Computed values

Compound & Method & d(Hf-N) to the leaving ligand in the reactant [angstrom] & Σ(Wiberg-Mayer bond orders) to the leaving ligand & Relaxed force constant of the breaking bond [N/m] & q_Bader(leaving ligand) in the reactant [e] & non-ZPE-corrected dissociation energy to fragments in their unrelaxed geometries [kJ/mol] \\
\hline
the gas-phase reaction Hf(NCO)(OMe)3 → Hf(OMe)3 + NCO & PBE0-D3(BJ) & 2.055 & 0.75 & 285 & -0.73 & 549 \\
the gas-phase reaction HfF(NMe2)3 → HfF(NMe2)2 + NMe2 & PBE0-D3(BJ) & 2.020 & 0.99 & 316 & -0.58 & 409 \\
gas-phase reaction HfF4(NH2Me) → HfF4 + MeNH2 & PBE0-D3(BJ) & 2.406 & 0.32 & 91 & 0.10 & 139 \\